DFT results

NaHF2 (space group R-3m)
functional: DFT-r2SCAN
lowest optical phonon at the zone centre (negative if imaginary): 160.9 cm⁻¹
mean electronic relative permittivity: 1.693
long-wavelength refractive index (mean over directions): 1.301
birefringence (extraordinary less ordinary index): 0.072
measured: refractive index 1.33 (single crystal, at 589 nm, along c)

CaPb3 (space group Pm-3m)
functional: SevenNet-0 (machine-learned potential)
lowest optical phonon at the zone centre (negative if imaginary): 35.85 cm⁻¹

WMoIrAg (space group Pmm2)
functional: SevenNet-0 (machine-learned potential)
remark: doubtful: it relaxed to a cell whose proportions differ from the given one's by over 8%
lowest optical phonon at the zone centre (negative if imaginary): 59.78 cm⁻¹

HfSiC2 (space group P3m1)
functional: PET-OMat-S (machine-learned potential)
lowest optical phonon at the zone centre (negative if imaginary): 22.26 cm⁻¹

CrSiO4 (space group Cmmm)
functional: MACE-MPA-0 (machine-learned potential)
lowest optical phonon at the zone centre (negative if imaginary): 152.6 cm⁻¹

CuAu-ordered InGaSb2 (space group P-4m2), +1.6% uniaxial strain along [100], other dimensions held
functional: PET-OMat-S (machine-learned potential)
lowest optical phonon at the zone centre (negative if imaginary): 41.08 cm⁻¹

AlBN2 (space group R3m), (0001) biaxial strain, ε = +1%
functional: DFT-r2SCAN
lowest optical phonon at the zone centre (negative if imaginary): 318.4 cm⁻¹

marcasite FeS2, +1.6% strain along the [001] axis, no transverse cell relaxation
functional: PET-MAD-S 1.6+D3(BJ) (machine-learned potential)
lowest optical phonon at the zone centre (negative if imaginary): 198.8 cm⁻¹

TaNbS4 (space group P-6m2)
functional: rVV10
lowest optical phonon at the zone centre (negative if imaginary): 28.89 cm⁻¹

wurtzite MgS
functional: DFT-PBE
lowest optical phonon at the zone centre (negative if imaginary): 88.99 cm⁻¹
mean electronic relative permittivity: 4.015
long-wavelength refractive index (mean over directions): 2.004
birefringence (extraordinary less ordinary index): 0.025
measured: MgS (B1, Fm-3m): refractive index 2.271 (at 589 nm); MgS (rock-salt, Fm-3m): electronic permittivity 5.11

TiTaC2 (space group P4/mmm), +2% uniaxial strain along [100], other dimensions held
functional: DFT-r2SCAN
lowest optical phonon at the zone centre (negative if imaginary): 231.1 cm⁻¹

CuAlO2 (space group R3m)
functional: DFT-PBEsol
lowest optical phonon at the zone centre (negative if imaginary): 57.58 cm⁻¹

IrO2 (space group Pa-3), +2% biaxial strain in the (111) plane, other dimensions held
functional: DFT-PBEsol
lowest optical phonon at the zone centre (negative if imaginary): 178.9 cm⁻¹

BiSbS2I2 (space group Pmn21), +0.5% uniaxial strain along [100]
functional: SevenNet-0+D3(BJ) (machine-learned potential)
lowest optical phonon at the zone centre (negative if imaginary): 26.84 cm⁻¹

Hg3ZnSe4 (space group P3m1)
functional: PET-OMAD-S (machine-learned potential)
lowest optical phonon at the zone centre (negative if imaginary): 17.45 cm⁻¹

Ga2AlAs3 (space group Imm2), +1.6% [010] uniaxial strain
functional: GFN1-xTB (tight binding)
lowest optical phonon at the zone centre (negative if imaginary): 61.81 cm⁻¹